Calculations on an As dopant on a Si site in ilmenite-type zinc metasilicate (1 in 8) with optPBE-vdW yield a total spin magnetic moment of the cell of 0.925 μ_B and a largest atomic spin magnetic moment of 0.212 μ_B. With r2SCAN-L, we obtain for a 2D sheet of Br1 I1 Nb1 Se2 (P-1) (2 layers) a VBM depth below vacuum of 5.24 eV. With LDA, we obtain for Al3 Fe2 Pt1 (P4/mmm) a net magnetic moment μ of 0.09 Bohr magnetons per atom. With PBEsol+DMFT, we obtain for a neutral Se vacancy defect (next to 1 Ga and 3 Mn) in Cu1 Ga1 Mn4 Se8 (I-4m2) (28-atom cell) a highest long-lived on-site d-electron moment in the paramagnetic (PM) phase of 4.059 μ_B and a maximum instantaneous local moment of a d shell of 4.160 μ_B.